Calculated properties

- Si0.5Ge0.5(100)-(2×1), with one H on each dimer atom, recoil ejection of GeH from the surface, kick along the outward normal to the group GeH as a whole, which has 3 Ge-Si bonds to the surface and whose Ge lies 1.49 Å below the highest atom, 1.22 nm² cell at 0 K: r2SCAN (remark: Bader's method divides the host's own bonds unreliably) q<sub>Bader</sub> of the kicked Ge (before the kick) 0.02 e, pre-recoil average Bader net charge of the silicon atoms bonded to it 0.44 e
- (2×1) Si(100) with one chlorine atom chemisorbed on each atom of the surface dimers, etch step Cl2(g) → Cl (held as an anion, near the surface but with no covalent bond to it) + Cl (on the site's own Si and its neighbour Si), with the surface's Si-Si (the named bond) parted (the first reaction of Cl2 near the Si-Si dimer bond of (*Si)2(*SiCl)SiCl; biaxially strained by -2%), supercell cross-section 1.14 nm²: HSE06-D3(BJ)//r2SCAN+rVV10 with a ωB97M-V cluster correction (remark: not checked against measurements) adsorption energy E<sub>ads</sub> before reaction (negative = exothermic) -0.16 eV, product energy minus the sum of the isolated reactant energies 0.29 eV
- MgZnO2 [Pmc21], interstitial Ag, an ordered alloy, in the growth that favours it most, with chemical potentials relative to the elements of 0 eV for Ag: r2SCAN with HSE06 band edges + a hydrogenic model with r2SCAN's band mass (remark: a lower state may be missing; not checked against measurements) defect formation energy of the 0 charge state for E<sub>F</sub> at the valence band edge 5.06 eV
- Re [P6<sub>3</sub>/mmc], isolated 1.34 nm thick (0001) slab, 6 atomic layers thick, [11-20] transport direction, T = 300 K: PBEsol on rescaled r2SCAN geometries (remark: not checked against measurements) ballistic conductance per unit width G/W 20.6 G₀/nm, ballistic conductance per unit cross-sectional area 1.20 ×10¹⁵ S/m², conductance per unit cross section relative to bulk in the ballistic limit 1.03, electrical conductivity normalized to the bulk value for the same constant relaxation time 1.14
- surface reaction CH<sub>3</sub>OH_ads → CH<sub>3</sub>O_ads + H_ads on Ru(0001) with 5.9 × 10¹⁴ cm⁻² of preadsorbed O, cell cross-section 1.02 nm^2: rev-vdW-DF2 length of the breaking O-H bond in the transition state 1.47 angstrom, abs(ν<sub>imag</sub>) at the TS, rigid slab 1133 cm⁻¹, total net Bader charge of the adsorbed species in the TS geometry -0.28 e, zero-point energy correction to the forward activation energy -0.24 eV
- clean surface of Al<sub>2</sub>O<sub>3</sub> in the amorphous phase, surface Al atom (bonded to 4 O, and to O of the adsorbate; 1.1 Å below the adsorbate-free surface's top heavy atom) beside intact adsorbed acetic acid, coverage = 0.90/nm2: r2SCAN ΔSCF on r2SCAN+rVV10 geometries (remark: one small patch, and a learned potential made the glass; its calibration, in a metal, may not carry over; at best metastable, as a reacted form is lower) Al 2p3/2 core-level binding energy (CLBE, from the surface's pre-adsorption vacuum level, aligned to one measured peak) 80.39 eV
- NbAs [I4<sub>1</sub>md], isolated 0.68 nm thick (112) slab, asymmetric slab of 6 atomic layers, ordered O adlayer (3.2 atoms/nm²) on the Nb-terminated top surface: r2SCAN (remark: magnetic here, unlike the bulk, perhaps spuriously) relaxed interlayer distance between layers 1 and 2 from the top 0.275 angstrom, relaxed interlayer distance between layers 2 and 3 from the top 1.998 angstrom, relaxed interlayer distance between layers 3 and 4 from the top 0.326 angstrom
- reaction Mo(PhEt)2* → Mo(cyclo[C(CHCH3)CHCHCHCHCH])(PhEt)* + H* on Mo(110) precovered with 4.6 NH per nm², 1.75 nm² cell, PhEt: ethylbenzene: r2SCAN+rVV10//rev-vdW-DF2 (remark: the same calculation in rev-vdW-DF2 missed its lab check on clean surfaces' barriers; the barrier may be far too high, as the path may not begin at the reactant's lowest pose) barrier height from the adsorbed reactant to the transition state 0.37 eV
- gas-phase dissociation BCl2(SMe)⁺ → BCl2 + SMe⁺ (rearranged): ωB97M-V//ωB97X-D3(BJ) (remark: not checked against measurements) reaction energy for dissociation at 0 K 2.79 eV
- GaN, P-Fe pair (PN–FeGa), charge +1, spin 2, about C3v symmetry, nucleus: Fe with 3 N at 1.91 Å and 1 P at 2.22 Å, part of the defect and with the most spin: PBEsol on HSE06 geometries (remark: may be spin-contaminated) spin-up minus spin-down electron count in the atom's Voronoi cell 3.099 electrons
- GaAs, H-O pair (H<sub>i</sub>–O<sub>As</sub>), M<sub>tot</sub> = 1 μ_B at q = +1, M<sub>tot</sub> = 0 μ_B at q = 0, metastable state at q = 0: r2SCAN (remark: one charge is never the lowest (negative U); it has rearranged away from the named sites; one vibration describes it poorly; from an extrapolated curve; such values missed their lab check) Huang–Rhys factor in charge state +1, starting from the geometry of charge state 0 57
- (110) face of germanium capped with chlorine atoms, reaction BH3(g) + Cl* → BH2* + HCl(g) (exchange with a surface group; the two bonds swap partners) at a surface Ge atom, periodic surface cell, 1.36 nm²: r2SCAN+rVV10 (remark: not checked against measurements; includes the strain of a crowded layer) E<sub>ads</sub> before reaction (negative = bound) -0.24 eV, energy of reaction between isolated reactants and isolated products -0.19 eV